Simulation summary

free-standing (101) slab of nonpolar orthorhombic (Pbcn) Hf0.5Zr0.5O2 with 3 cation layers, bare slab with cations ordered in alternating Hf and Zr planes, Miller indices for a 4.9 × 5.7 × 5.2 Å cell by r2SCAN+rVV10 (remark: this method missed its lab check; the film left that phase as it relaxed, and what it became depends on the search) => Δd_1,2/d_bulk (cation layers counted from the higher-vacuum-level face) -35.5 %, Δd_2,3/d_bulk (cation layers counted from the higher-vacuum-level face) 22.9 %
isolated slab with 4 metal-atom layers built from bulk P42/nmc HfO2 in the (001) orientation, indexed using lattice constants 3.6 × 3.6 × 5.2 Å, uncoated, variable-cell relaxation in plane, as-cut area basis by r2SCAN+rVV10 (remark: this method missed its lab check; the film left that phase as it relaxed, and what it became depends on the search) => cation layer 1–2 spacing change vs. bulk (layer 1 at surface, avg. of both sides) -5.6 %, cation layer 2–3 spacing change vs. bulk (layer 1 at surface, avg. of both sides) 6.6 %